DFT results

According to r2SCAN meta-GGA, Zr5AlSn3 (P63/mcm) has a density of 7.19 g/cm3, a formation energy with respect to competing phases of -23 meV per atom, an E_coh of 5.30 eV per atom and a density of states at the Fermi level of 0.64 per eV per atom.